Calculated properties

Ag2Cl3HgI (space group No. 1); r²SCAN; calculated band-gap energy: 1.8 eV